Calculated properties

r²SCAN run on Li2TaNbIr2Al2 [P-4m2] finished: Vzz at the Li nucleus = 0.00 ×10²¹ V/m², Vzz at the Ta nucleus = 0.48 ×10²¹ V/m², EFG asymmetry parameter η at the Ta site = 0.00, unsigned quadrupole coupling constant (QCC) of Ta = 37.1 MHz, highest pure quadrupole resonance frequency of tantalum = 7.96 MHz, Vzz at the Nb nucleus = -0.181 ×10²¹ V/m²
r²SCAN run on Ta5Al3C [P6_3/mcm] finished: Vzz at the Al nucleus = -2.63 ×10²¹ V/m², EFG asymmetry parameter η at the Al site = 0.71, unsigned quadrupole coupling constant (QCC) of Al = 9.31 MHz, highest pure quadrupole resonance frequency of aluminum = 2.59 MHz, Vzz at the C nucleus = -0.58 ×10²¹ V/m², EFG asymmetry parameter η at the C site = 0.00
r2SCAN+U run on Na2Ni3F8 [C2/m] finished: Vzz at the Na nucleus = -0.49 ×10²¹ V/m², EFG asymmetry parameter η at the Na site = 0.05, unsigned quadrupole coupling constant (QCC) of Na = 1.24 MHz, highest pure quadrupole resonance frequency of sodium = 0.618 MHz
r²SCAN run on NbVNiRh [Pmmm] finished: Vzz at the Nb nucleus = -2.24 ×10²¹ V/m², EFG asymmetry parameter η at the Nb site = 0.19, unsigned quadrupole coupling constant (QCC) of Nb = 17.3 MHz, highest pure quadrupole resonance frequency of niobium = 2.88 MHz, Vzz at the V nucleus = -0.69 ×10²¹ V/m², EFG asymmetry parameter η at the V site = 0.60